First-principles data

Calculations on a surface W atom (bonded to 10 W, and to N and Ti of the adsorbate; 0.1 Å above the adsorbate-free surface's top heavy atom) beside the adsorbed product of the step Ti(NMe2)3* → Ti(NMe2)2* + NMe2* (earlier: Ti(NMe2)4 dissociates at its bond to NMe2) on bare W(110) (coverage 0.88 per nm²) with RPBE ΔSCF on r2SCAN+rVV10 geometries (remark: its lab check passed, but had no case like this; the product may have lower forms) yield a W 4f7/2 core-level binding energy relative to EF (calibrated against one experimental peak) of 31.27 eV and an EB(W 4f7/2) − EB(substrate W 4f7/2) of -0.12 eV.